crystal  system  theory  remark  result
Si(110), with one F on each top Si atom  etch step (*Si)SiF3 + Br(g) → *Si• + SiBrF3(g) (Br• breaking the last Si-Si back bond; once the site has reacted with 2 F2), 1.25 nm² cell  RPBE//r2SCAN+rVV10  not checked against measurements  product desorption energy -0.55 eV
hydroxylated α-quartz SiO2(10-10) with 7.6 vicinal silanols nm⁻²  etch step (*O)2SiF2 + HF(g) + H2O(g) → (*O)SiF3 + *OH + H2O(g) (HF breaking the Si-O back bond, with H2O as the proton's relay; once the site has reacted with 1 HF), in-plane cell area of 1.31 nm²  RPBE//r2SCAN+rVV10  not checked against measurements; a better way to the gas may need less  desorption energy of the gas-phase product -0.49 eV